Calculations on the etch step (*O)3Si(OH) + HF(g) → (*O)3SiF + H2O(g) (HF replacing OH) on amorphous SiO2 with a surface concentration of 1.4 free –OH sites/nm² (at the Si atom initially coordinated to four O atoms at 1.62, 1.64, 1.64 and 1.66 Å, breaking the 1.62 Å bond, 1.45 nm² supercell) with RPBE//r2SCAN+rVV10 (remark: not checked against measurements; one patch of a glass that a learned potential made; one site of one small amorphous model; the surface is metastable, as it has a lower form) yield an adsorption energy ΔE_ads of the unreacted species (more negative = more strongly bound) of -0.18 eV. Calculations on a C atom (bonded to H, 2 C and Hf; one of 5 alike) of intact adsorbed HfCp(NMe2)3 on bare monoclinic HfO2(001) (coverage 0.95 per nm²) with PBEsol ΔSCF on r2SCAN+rVV10 geometries (remark: its lab check passed, but had no case like this; the surface is metastable, as it has a lower form; partly dissociated, with a bond stretched by over 18%; a bond of the surface opens) yield a C 1s core ionization energy (relative to the vacuum level of the surface with no adsorbate, calibrated using one experimental peak) of 289.70 eV.